DFT results

r2SCAN+D3(BJ)-ATM predicts that GaIn3Sc3N7 in R3m, rhombohedral has a theoretical E_gap of 1.0 eV.

HSE06 gives potassium dithiomolybdate in C2/c, monoclinic a lattice parameter a of 11.57 angstrom, a unit-cell parameter b of 7.077 angstrom, a c lattice constant of 10.09 angstrom, a density of 2.620 g/cm^3, an average nearest-neighbor distance of 2.171 angstrom and a conventional-cell β of 124.0 °.

RPA@PBEsol gives rock-salt titanium nitride (remark: doubtful: it includes the strain energy of another functional's geometry) a heat of formation of -1.7 eV atom⁻¹. When it is measured, the formation enthalpy is -337.86 kJ/mol (298 K).

SCAN gives TiP-type hafnium phosphide an electronic density of states near the Fermi level (within about 0.2 eV) of 0.248 states/eV per atom.

r2SCAN+rVV10 gives ZnMg5Te6 in P-31m, trigonal (-2% uniaxial strain parallel to [0001]) a strain energy per atom of 2.913 meV atom⁻¹ and a uniaxial stress (+ tensile, − compressive) of -1.816 GPa.

r2SCAN gives La2NSeF in C2/m, monoclinic a lattice parameter a of 13.56 angstrom, a unit-cell parameter b of 4.074 angstrom, a c lattice constant of 9.866 angstrom, a density of 5.852 g/cm^3, an average nearest-neighbor distance of 2.539 angstrom and a conventional-cell β of 125.7 °.

PBEsol predicts that SrRa3Se4 in Cmmm, orthorhombic has a bulk elastic modulus of 39 GPa.

PBEsol gives CaAgCsH4 in I4mm, tetragonal a heat of formation of 0.0 eV atom⁻¹.

LDA predicts that manganese aluminum in Pm-3m, cubic ((111) in-plane biaxial strain of +1%) has a theoretical E_gap of 0.0 eV.

HSE12 predicts that Bi2ZnCaBa in Cmc21, orthorhombic ((001) in-plane biaxial strain of +0.5%) has a theoretical direct band gap of 0.606 eV.

LDA gives AgPtZr6 in Pm-3, cubic an electronic density of states near the Fermi level (within about 0.2 eV) of 1.187 states/eV per atom.

r2SCAN gives FeMn2Ti3 in P4/mmm, tetragonal ((001) in-plane biaxial strain of +3%) (remark: doubtful) a cell volume per atom of 14 Å³/atom.

r2SCAN gives BaSe2S in P-421m, tetragonal a harmonic mean of the directional hole effective masses of 0.976 m_e.

r2SCAN+SOC predicts that Ag3ScY2 in P4/mmm, tetragonal has a heat of formation of -0.3 eV atom⁻¹.

r2SCAN-L gives Cd2SnPbGe2P2As2 in P1 (-0.8% biaxial strain in the (100) plane) an electronic density of states near the Fermi level (within about 0.2 eV) of 0.065 states/eV per atom.

WC predicts that ordered Ga0.25Al0.75P0.75Sb0.25 in Pmm2, orthorhombic has a theoretical E_gap of 0.7 eV.

HSE06 gives TiInSi in Cmcm an electronic density of states near the Fermi level (within about 0.2 eV) of 0.327 states/eV per atom.

HISS predicts that PtNiCo4Fe2B4 in Amm2, orthorhombic has a net magnetic moment μ of 1.1 Bohr magnetons per atom.

vdW-DF3-opt2 gives GaCuSeTe in I212121, orthorhombic (+2.4% biaxial strain in (100), no Poisson relaxation) a strain energy per atom of 8.620 meV atom⁻¹ and a mean in-plane stress (negative in compression) of 2.705 GPa.

PBEsol gives PdNi2Ti2 in C2/m, monoclinic an isotropic aggregate VP of 5.369 km/s, a shear sound speed (polycrystalline) of 2.261 km/s and a Debye temperature from elastic wave velocities of 322.0 K.

r2SCAN gives ordered Ba0.5Ca0.5AuAg in P-3m1, trigonal a heat of formation of -0.6 eV atom⁻¹.

r2SCAN+D3(BJ)-ATM gives VAgZn2 in P4/mmm an electronic density of states near the Fermi level (within about 0.2 eV) of 0.511 states/eV per atom, an average vF of 4.484 10⁵ m/s, a Drude ħω_p (rms average over x, y and z) of 4.752 eV, an in-plane Drude plasma frequency of 5.025 eV, an intraband plasma energy for polarisation parallel to the c axis of 4.153 eV and an orientationally averaged ρλ figure of merit of 12.32 10⁻¹⁶ Ω m².

PBEsol predicts that ordered Mg0.5Hg0.5S0.5Se0.25Te0.25 in Cm, monoclinic has a bulk elastic modulus of 48 GPa.

r2SCAN gives zincite (zinc oxide) (-1% uniaxial strain parallel to [11-20]) a lattice parameter a of 3.238 angstrom, a c lattice constant of 5.226 angstrom, a density of 5.737 g/cm^3, an average nearest-neighbor distance of 1.968 angstrom, a distance from zinc to the closest atom in its first coordination shell of 1.968 angstrom and a longest Zn bond length in the first coordination shell of 1.976 angstrom. As measured, unstrained ZnO (wurtzite, P63mc) has a = 3.25 Å (bulk). As measured, unstrained ZnO (zincite, P63mc) has a density of 5.68 g/cm³ (from specific gravity).